Simulation summary

Compound; Space group; Case; Functional; Remark; net spin moment [μB per atom]; experiment
K2V2Br5Cl; Amm2; -; DFT-LDA; not the ground state; 0.60; -
NbCoAg; P6_3/mmc; -; GGA-PBEsol; -; 0.35; -
B2 NiMn; Pm-3m; +4.5% uniaxial strain along [001]; BLYP; -; 2.20; -
Sr2LaFeO6; Fm-3m; -; r²SCAN+SOC; not the ground state; 0.30; -
BaMnAs; P4/nmm; -; r²SCAN+D3(BJ); doubtful: it relaxed to a cell whose proportions differ from the given one's by over 8%; 1.32; -
FeTe; P6_3/mmc; -; GGA-PBEsol; -; 0.74; -
Co2PdPt5; I4/mmm; +2.4% [001] uniaxial strain; HSE; -; 0.88; -
Fe3Al; Fm-3m; +1% biaxial strain in the (001) plane; HSE12s; doubtful: the cells may be in different spin or electronic states, so their differences needn't come from the stated change; 2.19; unstrained Fe3Al (Fm-3m): saturation moment per atom 1.3 μB